Simulation summary

Within r²SCAN+rVV10, potassium palladium arsenide (K2PdAs2) in Cmcm is found to have a cell volume per atom of 29 Å^3/atom.
Within optB86b-vdW, Ru11ReO47Br in P1 is found to have a cell volume per atom of 16 Å^3/atom.